| Formula | Symmetry | Method | Permittivity at 633 nm (ε1) | Permittivity at 633 nm (ε2) |
|---|---|---|---|---|
| tetragonal HfZr$_4$Ag | P4/mmm, no. 123 | r2SCAN | -7.0 | 22 |